r2SCAN+rVV10 run on amorphous Al2O3 with 7.2 OH per nm², full inhibitor layer of bis(dimethylamino)dimethylsilane (bound by SiMe2(NMe2)2 + H* → SiC4H12N* + C2H7N), 1.11 nm² cell, 1.8 molecules per nm² (remark: one patch of a glass that a learned potential made; the full layer is bonded otherwise than a lone molecule; the slab has a lower form) finished: maximum opening diameter after the weakest-bound molecule is lost = 7.0 Å, surface coverage θ from the molecules' van der Waals radii = 0.73, widest opening diameter = 3.0 Å, mean z_top of the molecules above the surface = 3.6 Å
r2SCAN ΔSCF on r2SCAN+rVV10 geometries run on F–Si(100)(2×1) with one Si–F bond per dimer atom, surface Si atom (bonded to 3 Si, and to C of the adsorbate; 1.5 Å below the adsorbate-free surface's top heavy atom) beside reacted InMe3 (split into C2H6FIn (with F from the slab, with no bond to the surface) and CH3 (on Si)), surface concentration Γ = 0.85 nm⁻² (remark: its lab check passed, but had no case like this; other products may be lower) finished: Si 2p3/2 XPS binding energy referred to the vacuum level of the surface before adsorption and calibrated to a single measured peak = 105.72 eV, Si 2p3/2 CLS relative to the substrate component = 0.18 eV, initial-state contribution to the Si 2p3/2 core-level shift relative to the substrate peak = -0.09 eV, core-hole screening contribution to the Si 2p3/2 BE shift relative to the substrate signal = 0.27 eV
r2SCAN+rVV10//rev-vdW-DF2 run on splitting of SiH3SiH* into SiH3* + SiH* on the mixed nickel/silicon-terminated NiSi(111) surface (remark: the same calculation in rev-vdW-DF2 missed its lab check; the surface itself rearranges) finished: ETS − EIS, with the adsorbed reactant as initial state = 0.15 eV
LDA run on monoclinic (P21/c) HfO2 with Gd on 3.12% of the cation sites and Nb on 3.12% of the cation sites, stress-free, one quasi-random Hf30GdNbO64 cell (remark: not checked against measurements; 4f levels left out) finished: calculated bandgap energy (counting any defect levels) = 3.1 eV
ωB97M(2)//PBE0-D3(BJ) run on gaseous ReI (remark: a ground state's spin is unsure) finished: energy of the quintet relative to the septet = 20.9 kJ/mol
PBE0-D3(BJ)//ωB97X-D3(BJ) (ωB97X-V for some structures) run on abstraction reaction Ni(dmap)2(g) + H(g) → Ni(CH3N(CH2)CH2CH(CH3)O)(dmap)(g) + H2(g), dmap: 1-dimethylamino-2-propoxide (remark: the same calculation in ωB97M-V missed its lab check on transition metals' reaction enthalpies; spin-contaminated) finished: enthalpy of reaction at 298 K = -67.7 kJ/mol
r2SCAN+rVV10 run on Be-substituted rocksalt MgO (3 Be_Mg per 16-f.u. cell), one special quasirandom structure, stress-free, space group P1 (remark: not checked against measurements) finished: normalised weight w_O at the valence band edge = 0.97, O weight at the conduction band minimum (CBM) = 0.50, Mg weight at the conduction band minimum (CBM) = 0.34, Be weight at the conduction band minimum (CBM) = 0.16
PBEsol run on cubic AlRu (space group No. 221), (3 -1 1) free surface, unreconstructed, vicinal to Al-ended (100), lowest-energy edge termination in PBEsol at midway chemical potentials, whose least coordinated atom is Al with 6 neighbours, stoichiometric (remark: not checked against measurements) finished: surface energy σ (chemical potentials midway between the pure elements' limits) = 2.0 J/m2
harmonic transition-state theory on RPBE//rev-vdW-DF2 run on reaction CNH* → NH* + C* on Si-terminated TiSi(210) (axes b < c < a) finished: log10 of the forward rate coefficient in s⁻¹ at 200 °C = -0.1, log10 of the forward rate coefficient in s⁻¹ at 300 °C = 2.2, log10 of the forward rate coefficient in s⁻¹ at 400 °C = 3.9
r2SCAN+rVV10 run on clean molybdenum (110) surface, MoO2Cl2 adsorbed on a full inhibitor layer of butylamine (bound by BuNH2 → C4H10N* + ½ H2; 5.9 per nm²), 1.54 nm² of surface per supercell (remark: it binds more strongly between the inhibitors; the adsorbed precursor is ionized, so this holds only at about one per cell) finished: nearest-neighbour distance from the molecule's Mo to inhibitor H = 3.06 Å, vertical distance of the precursor's Mo above the undisturbed layer's highest heavy atom = 2.5 Å, q_Bader of the adsorbed molecule = -0.42 e
HSE06 run on periclase (MgO), Cu interstitial (Cu_{i}), charge state +1 (remark: rough, as an atom is too loosely held to be harmonic) finished: Cu–O bond-stretching stiffness for each of the 4 O atoms closest to Cu = 8.5 eV/Å², Cu–Mg bond-stretching stiffness for each of the 4 Mg atoms closest to Cu = 9.3 eV/Å²
PW6B95-D3(BJ)//ωB97X-D3(BJ) run on entrance-channel complex for HF(g) + Si(O)(OSiH3)2(g) → SiF(OH)(OSiH3)2(g), singlet; second reactant: a molecular model of a silanone, which is an Si=O; surface modeled: silica (remark: not checked against measurements) finished: enthalpy relative to the separated reactants at 298 K = -55.1 kJ/mol